Computed values

compound; symmetry; system; theory; remark; result
orthorhombic lead(II) zirconate; -; substitutional molybdenum on the lead site (Mo_Pb), 4h Wyckoff site, 8 O neighbours, mean distance 2.73 Å; DFT (r2SCAN); this charge state isn't settled; "Mo–O nearest-neighbour bond length for charge +4 1.72 Å; displacement of Mo from the lattice site in charge state +4 0.77 Å; Mo–O nearest-neighbour bond length for charge +3 1.72 Å; displacement of Mo from the lattice site in charge state +3 0.72 Å; Mo–O nearest-neighbour bond length for charge +2 1.98 Å; displacement of Mo from the lattice site in charge state +2 0.63 Å"
rhombohedral barium metatitanate; R3m, No. 160; substitutional molybdenum on the titanium site (Mo_Ti); hybrid DFT (HSE06); -; "Mo–O nearest-neighbour bond length for charge -1 2.10 Å; displacement of Mo from the lattice site in charge state -1 0.16 Å; Mo–O nearest-neighbour bond length for charge -2 2.09 Å; displacement of Mo from the lattice site in charge state -2 0.15 Å"